Crystal; Space group; System; Method; Remark; Formation enthalpy [eV per atom]; measured
PbZnTe2; R-3m; -; PET-OMAD-S (machine-learned potential); -; -0.25; -
GaIn2SbAs2; I-4m2; -; PBE; -; -0.19; -
CdCu2; I4/mmm; -; r²SCAN+rVV10; -; 0.05; CdCu2 (MgZn2 type (C14), P63/mmc): formation enthalpy -6.4 kJ/mol (298 K)
SnSiO4; R-3m; -; LDA; doubtful: it includes the strain energy of another functional's geometry; -2.21; -
SnHgSeTe; -; sheet; rev-vdW-DF2; -; -0.12; -
Ag2TeO3; C2/m; -; PBE; -; -0.36; -
spinel MnCr2S4; Fd-3m; -; PET-OMat-S (machine-learned potential); not the ground state; -0.71; -
Cs2Se; P63/mmc; -; PBE+D3; -; -1.11; -
Sb2Se2Te; R3m; -; SevenNet-l3i5 (machine-learned potential); doubtful: it includes the strain energy of another functional's geometry; -0.21; -
Pb2Sn4S3Se3; P2/m; -; PBEsol; -; -0.47; -
NbMoS2Se2; P3m1; -; r²SCAN; doubtful: it includes the strain energy of another functional's geometry; -0.94; -
MoCoCuAl6; I4mm; -; PET-OMat-S (machine-learned potential); -; -0.05; -
Cr2B2C; Cmcm; -; PBE; -; -0.10; -
HfZrNbSe6; -; sheet; MACE-MPA-0 (machine-learned potential); -; -1.14; -
Ti4GeC3; P-43m; -; PBE; -; 0.01; -
Ru3Si2; P-6m2; -; PBEsol; -; -0.14; -
Hf2N2O; C2/c; -; SCAN; doubtful: it includes the strain energy of another functional's geometry; -2.50; -
Li3Al2Bi2; C2/m; -; vdW-DF; -; -0.26; -
Pd2CuSn; P-6m2; -; rev-vdW-DF2; -; -0.14; -
MgGeZn2O4; Cm; -; PBE; -; -1.59; -
infinite-layer CaCuO2; -; -; PBEsol; -; -1.86; -
InScSi2O7; C2; -; SevenNet-l3i5 (machine-learned potential); -; -2.70; -
TlBiSe2; R-3m; -; vdW-DF-cx; -; -0.49; -
4H-ZnS; -; started as P63mc (form 2); PET-OMat-S+D3(BJ) (machine-learned potential); -; -0.87; ZnS (cubic, F-43m): formation enthalpy -205.2 kJ/mol (298 K)